Sr2InGeS5 (space group Cmc21); r2SCAN meta-GGA; elastic stiffness C44 22.6 GPa; elastic stiffness C55 31.7 GPa; elastic stiffness C66 33.0 GPa
Hf6InAl (space group P4/mmm, no. 123); r2SCAN meta-GGA; formation enthalpy -0.2 eV per atom
Mn (space group Im-3m, no. 229); r2SCAN meta-GGA (remark: metallic, and in good metals electrons carry most of the heat); bulk/shear modulus ratio 1.46; longitudinal sound velocity 4.99 km/s; sound velocity v_T (shear mode) 2.98 km/s; average acoustic velocity 3.30 km/s; Debye temperature T_D 399 K; minimum lattice thermal conductivity 1.0 W m⁻¹ K⁻¹ [experiment: Mn (A12, I-43m): longitudinal speed of sound 5560 m/s, or 5.56 km/s; Mn (I-43m): Debye temperature 418 K; Mn (complex cubic, I-43m): transverse speed of sound 3332 m/s, or 3.332 km/s (polycrystal)]
Na4MgGe2Se6 (space group C2, no. 5); r2SCAN meta-GGA; K_0 30 GPa
SrWO4 (space group P21/c, no. 14); r2SCAN meta-GGA; calculated band gap 5.3 eV
MgCo2Mn4O12 (space group C2); r2SCAN+U+rVV10; formation enthalpy -1.7 eV per atom
Sc4SnSbN2 (space group P-6m2, no. 187); r2SCAN meta-GGA; mean Sc Bader volume 10.8 Å3; mean Sn Bader volume 31.2 Å3; mean Sb Bader volume 30.1 Å3; mean N Bader volume 15.4 Å3
Li3OsBr8 (space group C222, no. 21); r2SCAN+rVV10; minimum Os–Br interatomic distance 2.45 Å; minimum Li–Br interatomic distance 2.47 Å
W2CoIr9 (space group P4/mmm, no. 123); r2SCAN meta-GGA; DOS at the Fermi level (SOC included) 0.51 per eV per atom; cohesive energy with SOC 6.67 eV per atom
Y8CSe3S3 (space group R-3m); r2SCAN meta-GGA; sulfur 3p band centre (filled states only, Fermi level at zero) -5.48 eV
Ba2SrSn2 (space group P4/mbm); r2SCAN meta-GGA; electronic density of states at the Fermi level N(E_F) 0.84 per eV per atom
Ca5Au2Ga (space group I4/mcm, no. 140); r2SCAN meta-GGA; L* (CIELAB colour) 84; a* value -1; b* coordinate in CIELAB colour space -2; C* value in CIELAB color space 2
C17H19IrOS (space group P-1, no. 2); r2SCAN+rVV10; Ir 5d PDOS per atom integrated over occupied states 7.5; occupied Ir 5d band center relative to the valence band maximum -2.42 eV; H 1s PDOS per atom integrated over occupied states 0.7; occupied H 1s band center relative to the valence band maximum -5.96 eV; C 2p PDOS per atom integrated over occupied states 2.9; occupied C 2p band center relative to the valence band maximum -5.59 eV
NaIn(AsO4)F (space group C2/c, no. 15); r2SCAN shifted to the HSE06 gap; threshold energy for direct absorption of 1 per micrometer 5.41 eV; calculated onset energy in excess of the band gap E_g 0.71 eV; threshold energy for direct absorption of 10 per micrometer 5.91 eV; absorption coefficient at 589 nm from direct transitions 0.00 per μm; ideal PCE at 0.5 μm absorber thickness (direct transitions only) 0.0 %
Mo2Rh9Zn (space group P4/mmm); r2SCAN meta-GGA; elastic stiffness C11 413 GPa; elastic stiffness C12 189 GPa; elastic stiffness C13 198 GPa; elastic stiffness C33 382 GPa; elastic stiffness C44 163 GPa; elastic stiffness C66 182 GPa
IBr3Cl2 (space group C2/c, no. 15); r2SCAN+rVV10; hull distance 59 meV/atom; cohesive energy per atom 1.53 eV per atom; density ρ 3.76 g/cm3; formation energy with SOC -0.110 eV per atom
La6Ti2O5S8 (space group P21/m); r2SCAN meta-GGA; electron effective mass m* 3.20 m_0
Li2Ca2IrO6 (space group C2/m); HSE06 hybrid DFT; calculated band gap 2.3 eV
Cu2MnCr3Se8 (space group R-3m, no. 166); r2SCAN meta-GGA; mean Cu Bader volume 14.9 Å3; mean Mn Bader volume 10.7 Å3; mean Cr Bader volume 10.5 Å3; mean Se Bader volume 26.0 Å3
NbCoRh (space group Cmcm, no. 63); r2SCAN meta-GGA; K_0 210 GPa
RbDy2CuSe4 (space group Cmcm); r2SCAN+rVV10; occupied Se 4p band center relative to the valence band maximum -2.81 eV
InNb3O9 (space group P21); r2SCAN meta-GGA; EFG tensor eigenvalue V_zz for In -11.1 ×10²¹ V/m²; quadrupole asymmetry parameter for indium 0.44; In NQCC (absolute value) 207 MHz; highest NQR transition frequency for In 34.0 MHz
Bi6TiV2O16 (space group C2, no. 5); r2SCAN meta-GGA; hole effective mass at 16° from [101] 2.6 m_0; hole effective mass at 7° from [10−1] 8.5 m_0; m_h* (∥ b) 13 m_0
Cr5S8 (space group C2/m, no. 12); r2SCAN meta-GGA; electronic density of states at the Fermi level N(E_F) 0.20 per eV per atom
TbCuSnS3 (space group P21/m, no. 11); r2SCAN meta-GGA; effective mass m_n* for electrons 7° away from the a axis 0.39 m_0; electron effective mass along a direction 7° from the reciprocal axis c* 1.2 m_0; m_e*[010] 2.0 m_0
Ba2Pt4Zn3Ge (space group P-4m2, no. 115); r2SCAN meta-GGA (remark: elastically unstable); elastic stiffness C11 116 GPa; elastic stiffness C12 44.6 GPa; elastic stiffness C13 86.0 GPa; elastic stiffness C33 122 GPa; elastic stiffness C44 32.0 GPa; elastic stiffness C66 -13.8 GPa
CaTiSeO6 (space group P-31c, no. 163); HSE06 hybrid DFT; calculated minimum direct energy gap 3.98 eV; calculated fundamental gap including spin–orbit effects 3.93 eV
CuMn2GeS4 (space group I-42m, no. 121); r2SCAN meta-GGA; C_abs/V of a small sphere in water (400–700 nm) 11 μm²/μm³; C_abs/V of a small sphere in water (700–1350 nm) 4.9 μm²/μm³
Sr3MnN3 (space group P63/m, no. 176); r2SCAN meta-GGA; average Bader charge of Sr 1.39 e; average Bader charge of Mn 0.86 e; average Bader charge of N -1.65 e
Mg5Pd6Sb (space group Cmmm); r2SCAN meta-GGA; volume 16 Å³/atom
CdAs2O6 (space group P-31m, no. 162); r2SCAN meta-GGA; average Bader charge of Cd 1.47 e; average Bader charge of As 2.88 e; average Bader charge of O -1.21 e
MnPSe3 (space group C2/m); r2SCAN+rVV10; volume 24 Å³/atom